Calculated properties

Task: estimate the r2SCAN result for Ga$_{3}$InZn [I4mm].
Answer: DOS(E$_{F}$) 0.31 per eV per atom

Q: What does r2SCAN give for MnSc$_{2}$Si$_{3}$ [P6$_{3}$/mmc]?
A: The reflectivity (450 nm) is 47 %, the reflectivity (550 nm) is 50 %, the reflectivity (633 nm) is 46 % and the reflectivity (650 nm) is 45 %.

Q: What does r2SCAN give for Ga$_{2}$Ag$_{2}$Sc [R$\bar{3}$m]?
A: The volume-normalised absorption cross-section of a small spherical particle in water over 400–700 nm is 16 μm²/μm³ and the volume-normalised absorption cross-section of a small spherical particle in water over 700–1350 nm is 4.5 μm²/μm³.

Task: estimate the r2SCAN result for Sn$_{2}$AlBa$_{3}$O$_{9}$ [P$\bar{3}$m1].
Answer: EFG tensor eigenvalue V$_{zz}$ for Al 0.09 ×10²¹ V/m², EFG asymmetry (Al) 0.00, magnitude of the Al quadrupole coupling constant 0.321 MHz, highest NQR transition frequency for Al 0.096 MHz, EFG tensor eigenvalue V$_{zz}$ for Sn -0.31 ×10²¹ V/m² and EFG asymmetry (Sn) 0.00

Task: estimate the r²SCAN+rVV10 result for NpLi$_{2}$Te$_{3}$ [C2/m].
Answer: NN Li–Te separation 2.97 angstrom and NN Np–Te separation 3.04 angstrom

Q: What does r2SCAN give for Ga$_{6}$Ni$_{4}$La [P$\bar{6}$m2]?
A: The average Bader charge of La is 1.50 e, the average Bader charge of Ni is -0.56 e and the average Bader charge of Ga is 0.12 e.

Task: estimate the r²SCAN+U shifted to the HSE06 gap result for MgNb4VO12 [P1].
Answer: n$_{∞}$ 2.39, ε$_{∞}$ 5.74, n at 589 nm 2.33, zero-frequency electronic birefringence Δn(0) 0.142, Δn at 589 nm 0.139 and direct absorption edge (α = 1 μm⁻¹) 1.67 eV

Task: estimate the r2SCAN result for IrRhCeGe$_{2}$ [P4/nmm].
Answer: cerium 5d density of states at the Fermi energy per eV per cerium atom 0.52, cerium 4f density of states at the Fermi energy per eV per cerium atom 1.33, rhodium 4d density of states at the Fermi energy per eV per rhodium atom 0.34, iridium 5d density of states at the Fermi energy per eV per iridium atom 0.36, germanium 4s density of states at the Fermi energy per eV per germanium atom 0.026 and germanium 4p density of states at the Fermi energy per eV per germanium atom 0.28

Task: estimate the r²SCAN shifted to the HSE06 gap result for MgTl$_{2}$F$_{4}$ [I4/mmm].
Answer: ordinary index n$_{o}$ at 589 nm (E ⊥ c) 1.91 and refractive index for 589 nm light polarised parallel to the c-axis 1.87

Task: estimate the r2SCAN result for InAgGeS3 [#63].
Answer: NN Ag–S separation 2.42 angstrom, NN Ge–S separation 2.45 angstrom and NN In–S separation 2.59 angstrom

Q: What does r²SCAN+rVV10 shifted to the HSE06 gap give for CeCsS$_{3}$ [C2/m]?
A: The n$_{∞}$ is 2.54, the ε$_{∞}$ is 6.43, the n at 589 nm is 2.26, the zero-frequency electronic birefringence Δn(0) is 0.311, the Δn at 589 nm is 0.947 and the direct absorption edge (α = 1 μm⁻¹) is 1.43 eV.

Task: estimate the r2SCAN result for Ru$_{3}$NbTi$_{2}$ [P4/mmm].
Answer: shear modulus of elasticity 101 GPa, Young modulus 265 GPa, lateral contraction ratio ν 0.31, ρ$_{calc}$ 9.17 g cm⁻³, modulus of hydrostatic compression 238 GPa and elastic anisotropy index Aᵁ 0.13

Q: What does r²SCAN shifted to the HSE06 gap give for UCuNaS$_{3}$ [Cmcm]?
A: The n$_{∞}$ is 2.41, the ε$_{∞}$ is 5.79, the n at 589 nm is 2.62, the zero-frequency electronic birefringence Δn(0) is 0.331, the Δn at 589 nm is 0.520 and the direct absorption edge (α = 1 μm⁻¹) is 2.45 eV.

Task: estimate the r²SCAN+U+rVV10 result for SnMn$_{3}$Cl$_{8}$ [R$\bar{3}$m].
Answer: ΔE$_{hull}$ 47 meV/atom, ρ$_{calc}$ 3.19 g cm⁻³ and formation energy with SOC -1.461 eV atom⁻¹

Task: estimate the r²SCAN + spin-orbit coupling result for Cs4H2BrCl [P2/m].
Answer: r²SCAN energy gap with spin-orbit interaction 3.45 eV

Q: What does r2SCAN give for Nb$_{2}$Sr$_{4}$O$_{9}$ [P1]?
A: The avg. Bader vol. (Sr) is 17.4 Å3, the avg. Bader vol. (Nb) is 10.7 Å3 and the avg. Bader vol. (O) is 16.8 Å3.

Task: estimate the r²SCAN+U result for ReMn$_{3}$O$_{6}$ [P1].
Answer: spin polarisation of the current 100 %

Task: estimate the r2SCAN result for Rh$_{6}$ScP$_{4}$ [P$\bar{6}$].
Answer: mean atomic volume 14.0 Å³ per atom

Task: estimate the r²SCAN+rVV10 result for In2SnBi [Pmmn].
Answer: bulk elastic modulus 52 GPa

Q: What does r2SCAN give for RhMn$_{4}$V$_{5}$ [P4/mmm]?
A: The CIE L* is 76, the a* coordinate in CIELAB color space is 3, the CIE b* is 1 and the CIELAB chroma C* is 3.

Task: estimate the r2SCAN result for NaSn$_{2}$As$_{3}$O$_{12}$ [R$\bar{3}$c].
Answer: ΔH$_{f}$ -1.59 eV atom⁻¹

Task: estimate the r²SCAN+U result for CaInMoF6 [P-31c].
Answer: electron effective mass 1.00 mₑ

Q: What does r²SCAN+rVV10 give for AlKP$_{2}$S$_{6}$ [Fdd2]?
A: The EFG tensor eigenvalue V$_{zz}$ for K is -1.27 ×10²¹ V/m², the EFG asymmetry (K) is 0.75, the magnitude of the K quadrupole coupling constant is 1.84 MHz, the highest NQR transition frequency for K is 1.01 MHz, the EFG tensor eigenvalue V$_{zz}$ for Al is 0.99 ×10²¹ V/m² and the EFG asymmetry (Al) is 0.45.

Q: What does r²SCAN+U+rVV10 give for Mn$_{3}$Pb$_{2}$O$_{8}$ [C2/m]?
A: The m$_{e}$* at 13° from c is 1.1 mₑ, the electron effective mass along b is 1.3 mₑ and the m$_{e}$* at 13° from the (100) plane normal is 1.9 mₑ.